Simulation summary

crystal; case; functional; remark; result
the aqueous cleavage of the Si-Si bond of Si(OH)3-SiH3 (a cluster model of silicon) by OH⁻ with N(CH3)4⁺; 3 further explicit waters, etchant at 1 mol/L, its parts already together, associative path; r2SCAN-D4/SMD//B3LYP-D4; "this method missed its lab check; the change with temperature is unreliable"; log10 of the pseudo-first-order Eyring rate constant per bond in s⁻¹ at 80 °C and 1 mol/L preassociated etchant 4.6
the aqueous cleavage of the Si-H bond of Si(OH)-H on an edge of a ten-atom cage cut from silicon and capped with H, as on a (100) face (a cluster model of silicon) by HF; 3 further explicit waters, etchant at 1 mol/L, associative path; LC-ωPBE-D3(BJ)/SMD//B3LYP-D4; "this method missed its lab check; the change with temperature is unreliable"; base-10 logarithm of the per-bond Eyring rate in s⁻¹ at 80 °C and an etchant concentration of 1 mol L⁻¹ 1.3
F⁻ attack on the germanium model cluster GeH(OH)2-GeH3 with Ge–Ge bond rupture in aqueous solution; 3 extra explicit H2O, [etchant] = 1 M, associative pathway; ωB97M-V/C-PCM//B3LYP-D4; "this method missed its lab check; the change with temperature is unreliable; ωB97M-V's barriers for Ge and SiGe are far above those from measured etch rates"; base-10 logarithm of the per-bond Eyring rate in s⁻¹ at 80 °C and an etchant concentration of 1 mol L⁻¹ -2.7
aqueous cleavage of the Si-O bond of SiH2(OH)-OSiH3 (a cluster model of hydrogen silsesquioxane) by water (helped by H3PO4); 3 extra explicit H2O, [etchant] = 1 M, associative pathway; PBE0-D3(BJ)/SMD//B3LYP-D4; "this method missed its lab check; the change with temperature is unreliable"; "base-10 logarithm of the per-bond Eyring rate in s⁻¹ at 80 °C and an etchant concentration of 1 mol L⁻¹ 1.6; base-10 logarithm of the per-bond Eyring rate in s⁻¹ at 160 °C and an etchant concentration of 1 mol L⁻¹ 1.8"
Ga-P bond breaking by OH⁻(aq) in GaP modeled as a Ga(OH)2(H2O)-PH2 cluster; microsolvated by 3 additional H2O, c(etchant) = 1 mol/L, bond hydrolysis; DLPNO-CCSD(T)/CBS//B3LYP-D4 plus ωB97M-V/SMD solvation; "this method missed its lab check; the change with temperature is unreliable; the metal has fewer neighbors than in many solids, so may react far more easily than its film; the metal may hold too few waters; ωB97M-V's barriers on metals are below measured ones"; base-10 logarithm of the per-bond Eyring rate in s⁻¹ at 80 °C and an etchant concentration of 1 mol L⁻¹ -1.2
the aqueous cleavage of the Si-N bond of Si(NH2)3-NHBH2 (a cluster model of SiBN) by HF with H3O⁺; 3 further explicit waters, etchant at 1 mol/L, its parts already together, associative path; PBE0-D3(BJ)/SMD//B3LYP-D4; "this method missed its lab check; the change with temperature is unreliable; probably overstates the barrier, as another protonated group would leave first; ωB97M-V's Si-N barriers are far below those from measured etch rates"; log10 of the pseudo-first-order Eyring rate constant per bond in s⁻¹ at 80 °C and 1 mol/L preassociated etchant -4.2
aqueous reaction between the OH⁻ anion and SiH3-Cl that breaks the Si–Cl bond; 3 extra explicit H2O, [etchant] = 1 M, direct route, no adduct; LC-ωPBE-D3(BJ)/SMD//B3LYP-D4; "this method missed its lab check; the change with temperature is unreliable; rough, as its top isn't a saddle"; base-10 logarithm of the per-bond Eyring rate in s⁻¹ at 80 °C and an etchant concentration of 1 mol L⁻¹ 6.8
cleavage of the Si–N bond by H3PO4 in water for the Si(NH2)3-NHBH2 cluster model of SiBN; 3 extra explicit H2O, [etchant] = 1 M, associative pathway; r2SCAN-D4/SMD//B3LYP-D4; "this method missed its lab check; the change with temperature is unreliable; probably overstates the barrier, as another protonated group would leave first; ωB97M-V's Si-N barriers are far below those from measured etch rates"; "base-10 logarithm of the per-bond Eyring rate in s⁻¹ at 80 °C and an etchant concentration of 1 mol L⁻¹ -1.2; base-10 logarithm of the per-bond Eyring rate in s⁻¹ at 160 °C and an etchant concentration of 1 mol L⁻¹ 1.5"